Computed values

| Compound | Symmetry | Theory | Calculated band gap [eV] |
|---|---|---|---|
| Y3Si2O8Cl | Pnma | HSE | 6.3 |
| MgFe$_{2}$CrO$_{6}$ | Ima2 | r²SCAN | 0.1 |
| LaTh2O4N | Cm | HSE | 3.0 |
| cristobalite-type BPO$_{4}$ | - | an optimally tuned hybrid | 11.8 |
| Hg$_{5}$O$_{3}$Br | P-1 | r2SCAN+rVV10 | 1.3 |
| V$_{6}$WRe | P4/mmm | r²SCAN | 0.0 |
| AcTaO$_{4}$ | C2/c | r²SCAN | 4.8 |
| Rb$_{3}$ScCl$_{6}$ | Fm-3m | HSE | 5.8 |
| K$_{3}$CuO$_{3}$ | P6$_{3}$/m | r²SCAN | 0.9 |
| Ba$_{2}$SiTeS$_{3}$ | Pnma | HSEsol | 3.1 |
| KCu$_{3}$O$_{2}$ | R-3m | r²SCAN | 1.6 |
| Gd$_{3}$NCl$_{6}$ | P-1 | r2SCAN+rVV10 | 3.4 |
| Na$_{2}$FeIO$_{6}$ | P2$_{1}$/c | HSE | 3.1 |
| CuPaN2 | R-3m | HSE | 2.7 |
| hexagonal K3Bi | P63/mmc | HSE | 0.5 |
| CaCe(AsO$_{4}$)$_{2}$ | I-4m2 | HSE | 3.3 |
| Co$_{3}$Fe$_{9}$O$_{16}$ | P2 | r2SCAN+U | 0.9 |
| GaSbO$_{4}$ | I4$_{1}$md | r²SCAN | 1.7 |
| BaAg$_{2}$TiSe$_{4}$ | Pma2 | r²SCAN | 1.1 |
| Sr$_{3}$Cr$_{10}$O$_{16}$ | Pmm2 | r2SCAN+U | 0.0 |
| BaLuF5 | P4/mmm | HSE | 8.8 |
| La$_{4}$IrBr$_{5}$ | C2/m | HSE | 0.0 |
| Ag2Br3 | P-1 | HSEsol | 0.0 |
| Tl$_{2}$PdSe$_{2}$ | Cmc2$_{1}$ | G0W0 with spin-orbit coupling | 0.3 |